formula	symmetry	case	functional	remark	result
SiO₂ on the polar planes of GaN	-	Ga atom (bonded to 3 N at 1.91 to 1.93 Å and 1 Cl at 2.46 Å; bonded to the added Cl; 0.8 Å into the GaN from the interface at the Ga face (0001) of GaN) at a Ga dangling bond (backed by three N) with added Cl (charge 0; 0.1 Å into the amorphous SiO2 from the interface at the Ga face (0001) of GaN) in a stack	PBEsol ΔSCF on HSE06 geometries	atoms' shifts narrowly missed their lab check; one small model of the interface	Ga 2p BE shift (reference: mean line position inside defect-free GaN) 0.58 eV; initial-state contribution to the Ga 2p core-level shift relative to the mean line position inside defect-free GaN 0.46 eV; Ga 2p CLS, final-state term (zero at the mean line inside defect-free GaN) 0.12 eV
A-La₂O₃	-	N–H complex (N_O–Hᵢ), charge +1, spin 1/2, on the O site with 6 La at a mean 2.73 Å, about C1 symmetry, nucleus: La with 6 O at 2.27 to 2.69 Å, 1 H at 2.52 Å and 1 N at 2.92 Å, 2.92 Å from the atom with the most spin	PBEsol on HSE06 geometries	this charge is never the stable one; another electronic state than HSE06's	Voronoi spin population of the atom -0.001 electrons
CoH(PF₃)₄ adsorbed on the P-precovered (5.1 nm⁻²), Co/Si-terminated CoSi(100) surface	-	lateral cell area: 1.56 nm²	r2SCAN+rVV10//rev-vdW-DF2	the same calculation in rev-vdW-DF2 missed its lab check on clean surfaces; the slab's lower magnetic state isn't used	adsorption energy, with more negative values meaning stronger binding -0.61 eV; weakening of adsorption relative to the clean surface (positive if weaker) 0.22 eV
a single Zr adatom at a B step (with a triangular microfacet) of Ir(111)	-	-	DFT (PBEsol)	the same calculation in r2SCAN+rVV10 missed its lab check on metal adatoms	energy change on adsorbing a free atom at the step's foot (negative if bound) -9.373 eV
amorphous ternary oxide containing indium and zinc in a mole ratio of 1 to 3	-	O atom (neighbours Zn at 1.91 Å (which has 4 O), Zn at 1.93 Å (4 O), In at 2.15 Å (4 O); 3.33 Å from the defect) at an O vacancy holding one H (charge -1; as H on metal; the missing O was bonded to 3 In and 1 Zn; nearest metals In at 1.6 Å, In at 2.0 Å, Zn at 2.3 Å, In at 2.7 Å and In at 3.6 Å)	LAK on r2SCAN geometries	such values missed their lab check; a learned potential made the glass; it may ionize in a larger cell; metals trap two of the electrons, and in HSE06 such forms are almost never as stable as charge +1	¹⁷O C_Q 4.34 MHz; EFG asymmetry parameter η 0.67
amorphous Al2O3 with 7.2 OH per nm²	-	band of the bend of OH bonded to two Al (the 4th highest in wavenumber of 4 such; one mode per cell) at the reacting site after the step O-H* + HfCl4 → O-HfCl3* + HCl, 1.1 nm² cell	rev-vdW-DF2	not checked against measurements; one small patch, and a learned potential made the glass; other bonds also changed, which the equation doesn't show; the product may have lower forms	per-cell infrared absorption intensity for light polarized normal to the surface 26 km/mol
periclase (MgO)	-	substitutional Na impurity at the Mg site (Na_Mg), charge 0, spin 1/2, about Cs symmetry, nucleus: O with 6 Mg at 2.08 to 2.12 Å, 2.92 Å from the atom with the most spin	HSE06 hybrid DFT	HSE06, which gave the structure, may spread the hole too far; its structure isn't quite that of the measured centre	¹⁷O hyperfine coupling (Axx + Ayy + Azz)/3 -1.00 MHz; axial component of the ¹⁷O hyperfine tensor, (A∥ − A_iso)/2 -4.72 MHz; ¹⁷O nuclear quadrupole coupling e²Qq/h -0.55 MHz; EFG asymmetry parameter η 0.47; Voronoi spin population of the atom 0.026 electrons; PAW-sphere p spin population of the atom 0.024 electrons
CuAl2	I4/mcm	C16 structure, in shear on (110) along [001], other stresses relaxed	r2SCAN meta-GGA	-	ΔV/V0 at shear strain γ = 21% 2.2 %; ΔV/V0 at shear strain γ = 22.8% 2.6 %
180°-rotated stack of CdI₂-type monolayer ZnBr₂ on monolayer HfSe₂ with AbC BaC registry	-	stacking written from the bottom layer up, anion sites capitalized, lattice mismatch fully accommodated by strain	rev-vdW-DF2 with spin-orbit coupling	not checked against measurements	zone-center VBM energy with the top-side vacuum level set to zero -5.431 eV; layer 1 contribution to the VBM (layers counted from the bottom) 100 %; layer 2 contribution to the VBM (layers counted from the bottom) 0.00 %; conduction band edge at M with respect to the vacuum level above the slab -5.117 eV; contribution of layer 1 from the bottom to the conduction band minimum 99 %; contribution of layer 2 from the bottom to the conduction band minimum 1 %
the reaction SiH2I2* → SiH2I* + I* on Si-terminated IrSi(011) (axes b < a < c) precovered with 7.6 Si per nm²	-	1.57 nm² cell	r2SCAN+rVV10//rev-vdW-DF2	the same calculation in rev-vdW-DF2 missed its lab check on clean surfaces' barriers; DFT didn't follow the whole path; it binds differently on the clean surface; the clean surface's value is doubtful	coverage-induced shift of the transition-state energy from its clean-surface value, both relative to the gas phase 0.07 eV
free-standing monolayer 1T-PtSe₂ with one Pt vacancy and one adsorbed Pb atom	-	-	rev-vdW-DF2 on r2SCAN+rVV10 geometries	not checked against measurements; the atom pulls one of the sheet's from its place; leaving the opening costs more	Eb(top→bottom) through the sheet, referenced to the landing site 0.99 eV; activation energy for passing through the sheet from below, starting from the landing site 1.04 eV
Nb-doped Ru(101̄0) (one substitutional dopant, site 3.0 Å below the surface)	-	-	RPBE on rescaled rev-vdW-DF2 geometries	the same calculation in rev-vdW-DF2 missed its lab check on pure metals	substitution energy of Nb for Ru relative to bulk Nb and bulk Ru -0.84 eV; segregation energy relative to the equivalent site 4.6 Å below the surface (negative if this site is favored) -0.24 eV
the reaction NH3* → NH2* + H* on Ru/Si-terminated CsCl-type RuSi(110) precovered with 6.2 N per nm²	-	0.97 nm² cell	rev-vdW-DF2	this method missed its lab check on clean surfaces' barriers; the surface itself rearranges; any barrier to entering the layer is left out	transition-state energy relative to the gas-phase reactant 0.06 eV
HfZrO₄	#2	substitutional Co impurity at the Zr site (Co_Zr), chemically ordered alloy	HSE06 hybrid DFT	this method missed its lab check	highest stable charge q 1 e; minimum stable charge q_min -2 e
amorphous In-Ga-Zn oxide (In:Ga:Zn = 1:2:1)	-	In atom (bonded to 5 O; 3.29 Å from the defect) at an O vacancy holding one H (charge +1; as H on metal; the missing O was bonded to 2 In, 1 Ga and 1 Zn; nearest metals Zn at 2.0 Å, In at 2.2 Å, In at 2.3 Å, Ga at 2.5 Å and In at 3.3 Å)	r2SCAN meta-GGA	such values missed their lab check, which had only other elements; a learned potential made the glass	¹¹⁵In quadrupole coupling C_Q (eQV_zz/h) -107 MHz; EFG asymmetry parameter η 0.43
4H-SiC	#186	S–Ti complex (S_C–Ti_Si), 4H polytype, charge 0, spin 1, on the quasi-cubic site of C and the quasi-cubic site of Si, about C3v symmetry, nucleus: S with 3 Si at 2.16 to 2.17 Å and 1 Ti at 2.31 Å, part of the defect, 2.31 Å from the atom with the most spin	DD-PBE0 on HSE06 geometries	the isotropic part lacks core polarization	A_iso(³³S) -12.4 MHz; b(³³S) [A∥ = a + 2b] -0.07 MHz
Rh in place of one Mo atom in the top plane of the Mo(111) surface	-	-	r2SCAN+rVV10 on rescaled rev-vdW-DF2 geometries	the same calculation in rev-vdW-DF2 missed its lab check on pure metals	substitution energy of Rh for Mo relative to bulk Rh and bulk Mo -0.60 eV; segregation energy relative to the equivalent site 5.2 Å below the surface (negative if this site is favored) -1.31 eV
single B atom on free-standing 1H-MoS₂ (monolayer), two S vacancies, one per face, at the shortest possible distance	-	position: landing site	r2SCAN+rVV10	-	absolute height relative to the sheet midplane 0.83 angstrom; Bader charge on B -0.50 e; μ_B (PAW sphere) 0.06 μ_B; shortest distance between the guest B and the Mo atoms of the sheet 2.02 angstrom; maximum displacement magnitude u_max among sheet atoms 0.26 angstrom; total magnetic moment 1 μ_B
amorphous ternary oxide containing indium and gallium in a mole ratio of 1 to 5	-	hydroxyl's O at interstitial H (charge +1)	LAK with a full core hole on r2SCAN geometries	such values missed their lab check; a learned potential made the glass; some sites include a lasting rearrangement of the glass	O K-edge NEXAFS centroid position (528 to 548 eV, broadened by 1 eV, energy axis calibrated on the experimental ZnO peak, mean of the 14 absorbing sites with a first coordination shell of 2 Ga) 539.72 eV; spectral centroid Ec of the O K-edge absorption over 528–548 eV at 1 eV broadening, calibrated using the measured ZnO peak and averaged over the 5 sites with 2 In + 1 Ga coordination 539.46 eV; spectral centroid Ec of the O K-edge absorption over 528–548 eV at 1 eV broadening, calibrated using the measured ZnO peak and averaged over the 9 sites with 1 In + 1 Ga coordination 539.66 eV; spectral centroid Ec of the O K-edge absorption over 528–548 eV at 1 eV broadening, calibrated using the measured ZnO peak and averaged over the 4 sites with 1 In + 2 Ga coordination 539.69 eV; O K-edge XANES onset energy shift with respect to the same atom in the defect-free host, 32-site average 1.79 eV; edge-onset shift ΔE in the O K-edge absorption spectrum versus the same atom in the defect-free host, lowest of 32 sites 0.61 eV
N on Si's site near the interface of pseudomorphic Si0.75Ge0.25 on Si(001)	-	2.4 Å into the Si from interface 1, Si coordination 4	HSE06 hybrid DFT	one site in one model; this method missed its lab check; includes rebonding	ET,vert(+1→0) − EV(Si₀.₇₅Ge₀.₂₅) 0.49 eV; lattice relaxation energy following the vertical +1 → 0 transition 0.36 eV; ET,vert(0→+1) − EV(Si₀.₇₅Ge₀.₂₅) -0.24 eV; lattice relaxation energy following the vertical 0 → +1 transition 0.37 eV; offset ΔQ of the potential energy minima in the configuration coordinate diagram, +1/0 5.4 amu^½ Å
thermal ALD of Cu on Cu(111) from [CuCl]3, then B2H6	-	doses: 10 Pa for 2 s then 100 Pa for 10 s, with 5 s purges	a mean-field microkinetic model on r2SCAN+rVV10//rev-vdW-DF2 (worse than guessing on published processes)	this model missed its lab check; growth may be false or begin too cold, as the functionals may put it too far downhill; self-limited growth	net Cu GPC at 100 °C 28 atoms/nm²
TiO₂ in the amorphous state	-	one N2 molecule, at one cell's bottleneck, in a ring of 6 Ti and 6 O atoms, centred 1.52 Å from the nearest atom of the undisturbed glass, closest contact N to Ti 2.09 Å	PBE0-D3(BJ) on r2SCAN+rVV10 geometries	not checked against measurements; a learned potential made the glass; bonds of the glass change; one of the path's saddles is unconfirmed, so the barrier may be too low; a lower path may be missing	percolation barrier for permeation through the glass, measured from the free gas 4.21 eV; bottleneck energy of the easiest diffusion path through the glass, relative to the most stable site 2.83 eV
Gd substituting for Hf paired with an O vacancy at the 180° domain wall on (100) in polar orthorhombic (Pca2₁) Hf₀.₅Zr₀.₅O₂	-	tetragonal pattern reversed across the wall, polar layers in register, cations ordered plane by plane alternating along c, charge +1, defect at (0, 0, 0) and (0.25, -0.25, 0.25) of the non-polar parent's unit cell, O on a 3-fold site, 51 Å² of wall per defect, wall moves with O crossing the cation plane	r2SCAN on r2SCAN+rVV10 geometries	not checked against measurements	domain-wall propagation barrier in the absence of the defect, at equal wall area 0.105 eV
alpha-cristobalite SiO₂ (101) surface carrying 4.9 × 10¹⁴ single silanols/cm²	-	band of the bend of OH bonded to Hf and Si (one mode per cell) at the reacting site after the step Hf-O-H* + Ti(OMe)4 → Hf-O-Ti(OMe)3* + MeOH (earlier: HfCl4 binds at O-H and loses Cl as HCl, then H2O replaces the grafted group's Cl with OH, releasing HCl (three times)), A_cell = 1.6 nm²	rev-vdW-DF2	such values missed their lab check in r2SCAN+rVV10; the product may have lower forms	harmonic frequency ω 999 cm⁻¹
amorphous ternary oxide containing indium and gallium in a mole ratio of 1 to 1	-	O atom (bonded to 2 In and 1 Ga; 3.65 Å from the defect) at interstitial H (charge +1; as a hydroxyl; nearest metals Ga at 2.3 Å, Ga at 2.4 Å, Ga at 2.7 Å, Ga at 2.8 Å and In at 2.9 Å)	LAK on r2SCAN geometries	such values missed their lab check; a learned potential made the glass	¹⁷O C_Q 3.61 MHz
H-capped Ge(100)-(2×1) dimer surface, one H per dimer atom, after Br substitution of 0.8 H per square nanometre	-	A = 1.28 nm² per surface cell	r2SCAN+rVV10	from a provisional projection	⟨ICOHP⟩ of Br–Ge bonds, added Br bound to 1 Ge -5.44 eV; ICOBI-derived mean bond order of Br–Ge bonds formed by added Br having 1 Ge in the first coordination shell 0.87
bixbyite-phase Y₂O₃ (111) surface after fluorination (3.1 × 10¹⁴ bridging F atoms/cm²)	-	F atom (in C5HF6O2; bonded to C; 1.6 Å above the adsorbate-free surface's top heavy atom; one of 2 alike) of reacted hexafluoroacetylacetone (enol) (split into C5HF6O2 (on Y) and H (on O)), θ = 0.52 nm⁻²	HSE06 ΔSCF on r2SCAN+rVV10 geometries	its lab check passed, but had no case like this; other products may be lower	F 1s BE (vs. E_vac of the adsorbate-free surface, one-point calibration to experiment) 693.64 eV
sublimation V2(OiPr)8(s) → V2(OiPr)8(g)	-	1 formula unit per primitive cell of the P1̄ molecular crystal	r2SCAN+rVV10//rev-vdW-DF2	the same calculation in rev-vdW-DF2 missed its lab check on differences between like compounds	electronic sublimation energy (no vibrational corrections) 150.4 kJ mol⁻¹; Δ_subH at 298 K 147.9 kJ mol⁻¹
polar orthorhombic (Pca21) ZrO2 with Ba on 6.25% of the cation sites and compensating vacancies on 3.12% of the O sites	-	clamped to the polar phase's (111) plane at +2% biaxial strain, in its own lowest orientation, one quasi-random Zr30Ba2O62 cell	r2SCAN+rVV10	not checked against measurements; the best-oriented polar phase is strongly distorted	shortest axis of the pseudocubic unit cell 5.106 angstrom; second-longest pseudocubic lattice parameter 5.181 angstrom; largest pseudocubic lattice parameter 5.309 angstrom
the reaction cyclo[C(CH3)CH2CH2CHCH]* → MeCpH* + H* on Al-terminated D023-ZrAl3(110)	-	MeCpH: 1-methylcyclopentadiene	r2SCAN+rVV10//rev-vdW-DF2	the same calculation in rev-vdW-DF2 missed its lab check	energy barrier for the surface reaction from the adsorbed initial state 1.26 eV
InAl3As4	P-43m	interstitial Li, an ordered alloy	DD-RSH-CAM	a lower state may be missing; this method missed its lab check	highest stable charge q 1 e; minimum stable charge q_min 0.00 e
O at the Σ9 (221)[1-10] symmetric tilt grain boundary in bcc W	-	one solute atom per 0.90 nm²	DFT (PBEsol)	only its sign in r2SCAN was checked against measurements	Rice-Wang embrittlement energy per solute atom, signed negative for embrittlers and positive for cohesion enhancers, solute not redistributed after cleavage -1.39 eV